formula	space group	theory	result
Hf$_{3}$CuZn$_{2}$	P4/mmm	r²SCAN	volume per atom 17 Å³/atom
Sr$_{3}$Al$_{4}$	Immm	r²SCAN	bulk resistivity times mean free path along the axis where the product is largest 48.5 ×10⁻¹⁶ Ω m²
Cu$_{2}$FeScO$_{4}$	P$\bar{3}$m1	r2SCAN+U	m$_{e}$* 19.00 mₑ
Pb2As2O5	P21/c	HSE	calculated band gap 3.9 eV
ZrMn$_{2}$Si$_{2}$	I4/mmm	r²SCAN	real part ε$_{1}$ of the complex permittivity for 633 nm light 2.2; imaginary permittivity ε″ at 633 nm 21
Gd2CdSe4	Fd-3m	r2SCAN+rVV10	volume per atom 29 Å³/atom
TaNb$_{6}$Mo$_{3}$	P2$_{1}$/m	r²SCAN	volume per atom 17 Å³/atom
MgInGaSe4	I-4	r2SCAN+rVV10	EFG tensor eigenvalue V$_{zz}$ for Mg 0.038 ×10²¹ V/m²; η$_{Q}$(Mg) 0.00; modulus of the magnesium nuclear quadrupole coupling e²Qq/h 0.183 MHz; highest-frequency Mg NQR line 0.055 MHz; EFG tensor eigenvalue V$_{zz}$ for In -0.034 ×10²¹ V/m²; η$_{Q}$(In) 0.00
Rh$_{3}$B	Cmcm	r²SCAN	bulk resistivity times mean free path along the axis where the product is largest 11.3 ×10⁻¹⁶ Ω m²; spin polarization of the current -8 %
V$_{4}$Ru$_{4}$Pt$_{5}$	I4/m	r²SCAN	d$_{NN}$(V–Pt) 2.62 Å; d$_{NN}$(V–Ru) 2.64 Å
Co$_{5}$Ni	Cm	r2SCAN with spin–orbit coupling	MCA constant 0.40 MJ/m³; MAE 0.027 meV per magnetic atom; anisotropy field 0.57 T; κ (magnetic hardness) 0.40; theoretical (BH)_max 541 kJ/m³; total spin magnetisation (μ₀M_spin) 1.76 T
Ta$_{3}$V$_{3}$Rh$_{2}$	Pmm2	r²SCAN	interband contribution to ε$_{2}$ at 0.5 eV 104; interband contribution to ε$_{2}$ at 0.75 eV 79; interband contribution to ε$_{2}$ at 1 eV 52; interband contribution to ε$_{2}$ at 1.25 eV 52; interband contribution to ε$_{2}$ at 1.5 eV 55; interband contribution to ε$_{2}$ at 2 eV 42